First-principles data

Task: estimate the HSE06@PBE result for a neutral Li interstitial in HfZrO4 (I41/a) (24-atom cell).
Answer: calculated widest DOS gap near the Fermi level EF 4.738 eV, calculated energy of the lowest unoccupied state relative to the highest occupied state 0.864 eV, total spin moment ms of the cell 1 Bohr magnetons and largest local magnetic moment (spin contribution) 0.146 Bohr magnetons

Task: estimate the HSE06@PBE result for a (0 1 0) slab of ordered CdS0.5Se0.5 (Pmc21) (t_film = 21.9 Å).
Answer: electron affinity 4.5 eV